Computed values

crystal  symmetry  theory  formation energy [eV/atom]
rhombohedral Th₂CN  R3̄m  HSE06  -1.0
monoclinic Pd₂Co₄CuTe₁₂  Cm  r²SCAN+rVV10  -0.2
tetragonal RbAsN₂  I4̄2d  r²SCAN  0.1
tetragonal Ti₄PtO₁₀  P4₂/mnm  r²SCAN+U  -2.8
monoclinic TaLiCs₂S₄  C2  r²SCAN  -1.5
trigonal SnP₂O₆F₂  P3̄  r²SCAN  -2.4
monoclinic Ga₂Zn₃Ni₅  C2/m  r²SCAN  -0.3
Ti2MoB4C  P-6m2  r²SCAN  -0.8